{"compound": "AlZnRbAs2", "space_group": "Cmme", "method": "r²SCAN+rVV10", "minimum zinc–arsenic bond distance d_min [angstrom]": 2.31, "minimum aluminum–arsenic bond distance d_min [angstrom]": 2.51, "minimum rubidium–arsenic bond distance d_min [angstrom]": 3.57}
{"compound": "WU3Cs2O12", "space_group": "C2/m", "method": "r²SCAN+U", "minimum tungsten–oxygen bond distance d_min [angstrom]": 1.91, "minimum uranium–oxygen bond distance d_min [angstrom]": 2.05, "minimum cesium–oxygen bond distance d_min [angstrom]": 3.34}
{"compound": "Co2ThP2", "space_group": "P4/nmm", "method": "r2SCAN meta-GGA", "minimum cobalt–phosphorus bond distance d_min [angstrom]": 2.24, "minimum thorium–cobalt bond distance d_min [angstrom]": 3.02}
{"compound": "CuPt3Sc4", "space_group": "Pm", "method": "r2SCAN meta-GGA", "minimum scandium–platinum bond distance d_min [angstrom]": 2.66, "minimum platinum–copper bond distance d_min [angstrom]": 2.68, "minimum scandium–copper bond distance d_min [angstrom]": 2.73}
{"compound": "ZnAcAsO", "space_group": "P4/nmm", "method": "r2SCAN meta-GGA", "minimum actinium–oxygen bond distance d_min [angstrom]": 2.46, "minimum zinc–arsenic bond distance d_min [angstrom]": 2.57}
{"compound": "Ga4Mg3Ge2", "space_group": "P-62m", "method": "r2SCAN meta-GGA", "minimum gallium–germanium bond distance d_min [angstrom]": 2.61, "nearest-neighbour spacing d(Ga–Ga) [angstrom]": 2.69, "minimum magnesium–gallium bond distance d_min [angstrom]": 2.84}
{"compound": "V3RhS6", "space_group": "P-1", "method": "r2SCAN meta-GGA", "minimum vanadium–sulfur bond distance d_min [angstrom]": 2.36, "minimum rhodium–sulfur bond distance d_min [angstrom]": 2.39}
{"compound": "Al5Rh4Mn", "space_group": "P4/mmm", "method": "r2SCAN meta-GGA", "minimum rhodium–aluminum bond distance d_min [angstrom]": 2.56, "minimum manganese–aluminum bond distance d_min [angstrom]": 2.64}
{"compound": "AuPd5Nb6", "space_group": "Immm", "method": "r2SCAN meta-GGA", "nearest-neighbour spacing d(Nb–Nb) [angstrom]": 2.78, "nearest-neighbour spacing d(Pd–Pd) [angstrom]": 2.79, "minimum palladium–gold bond distance d_min [angstrom]": 2.80}
{"compound": "CuNi2Mn", "space_group": "P4/mmm", "method": "r2SCAN meta-GGA", "minimum nickel–copper bond distance d_min [angstrom]": 2.45, "minimum manganese–nickel bond distance d_min [angstrom]": 2.49}
{"compound": "UBa2K2Se6", "space_group": "C2/m", "method": "r²SCAN+rVV10", "minimum uranium–selenium bond distance d_min [angstrom]": 2.69, "minimum barium–selenium bond distance d_min [angstrom]": 3.22, "minimum potassium–selenium bond distance d_min [angstrom]": 3.27}
{"compound": "Y2ZrIn", "space_group": "P4/mmm", "method": "r2SCAN meta-GGA", "minimum yttrium–indium bond distance d_min [angstrom]": 3.26, "minimum yttrium–zirconium bond distance d_min [angstrom]": 3.37}
{"compound": "GaPt14Fe", "space_group": "Amm2", "method": "r2SCAN meta-GGA", "minimum platinum–gallium bond distance d_min [angstrom]": 2.62, "minimum iron–platinum bond distance d_min [angstrom]": 2.63, "nearest-neighbour spacing d(Pt–Pt) [angstrom]": 2.72}
{"compound": "Rb2WO2F4", "space_group": "C2/m", "method": "r2SCAN meta-GGA", "minimum tungsten–oxygen bond distance d_min [angstrom]": 1.81, "minimum tungsten–fluorine bond distance d_min [angstrom]": 1.92, "minimum rubidium–fluorine bond distance d_min [angstrom]": 2.98}
{"compound": "Bi2AgCuMg2", "space_group": "Pm", "method": "r2SCAN meta-GGA", "minimum copper–bismuth bond distance d_min [angstrom]": 2.74, "minimum magnesium–copper bond distance d_min [angstrom]": 2.77, "minimum magnesium–silver bond distance d_min [angstrom]": 2.82, "minimum silver–bismuth bond distance d_min [angstrom]": 2.86}
{"compound": "C15H10N2OS", "space_group": "P-1", "method": "r²SCAN+rVV10", "minimum carbon–hydrogen bond distance d_min [angstrom]": 1.08, "minimum carbon–nitrogen bond distance d_min [angstrom]": 1.16, "minimum carbon–oxygen bond distance d_min [angstrom]": 1.35, "nearest-neighbour spacing d(C–C) [angstrom]": 1.38, "minimum carbon–sulfur bond distance d_min [angstrom]": 1.72}